DFT results

- Cd1 Gd3 Mg2 [Cmmm]: PET-OMat-S (machine-learned potential) Voigt–Reuss–Hill shear modulus 20.63 GPa, Young's modulus (Voigt–Reuss–Hill average) 52.80 GPa, Poisson's ratio (Voigt–Reuss–Hill average) 0.280, polycrystalline longitudinal sound velocity 3.270 km s⁻¹, vt (polycrystal) 1.808 km s⁻¹, Debye temperature (elastic) 198.1 K